First-principles data

Within r2SCAN+U, Ni2TiSi2O8 (space group P21, #4) is found to have a modulus of rigidity (G) of 73 GPa and a Young's modulus E of 184 GPa.